Simulation summary

AM05 run on monoclinic Mo3Al8 [C2/m], tin atom occupying an aluminum lattice site (site 2 of 4), 1/24 substitution finished: density of states N(E) averaged over approximately E_F ± 0.4 eV = 0.233 states/eV per atom